When FePtMnNi5 (P4/mmm) is calculated with DFT (PBEsol), the elastic constant C13 is 174.2 GPa, the elastic constant C33 is 303.1 GPa, the elastic constant C44 is 141.8 GPa, the largest spin moment on one atom is 3.236 μB, the Poisson's ratio (Hill average) is 0.295 and the longitudinal speed of sound in a polycrystal is 5.716 km/s.
We ran DFT (LDA) on PtPd2In (P4/mmm) and found that its elastic constant C13 is 188.1 GPa, its elastic constant C33 is 254.5 GPa, its elastic constant C44 is 94.18 GPa, its Poisson's ratio (Hill average) is 0.366, its longitudinal speed of sound in a polycrystal is 4.534 km/s and its transverse speed of sound in a polycrystal is 2.082 km/s.
When Al2PtPd (P4/mmm) is calculated with DFT (PBEsol), the elastic constant C13 is 173.3 GPa, the elastic constant C33 is 213.8 GPa, the elastic constant C44 is 89.15 GPa and the Poisson's ratio (Hill average) is 0.390.
When Rb2KCl3 (P-3m1) is calculated with DFT (PBEsol), the elastic constant C13 is 13.64 GPa, the elastic constant C33 is 24.67 GPa, the elastic constant C44 is 13.50 GPa, the Poisson's ratio (Hill average) is 0.281, the longitudinal speed of sound in a polycrystal is 3.330 km/s and the transverse speed of sound in a polycrystal is 1.839 km/s.